- CoNiAl2 (P4/mmm): DFT (PBE) magnetic moment 0.1 Bohr magnetons per atom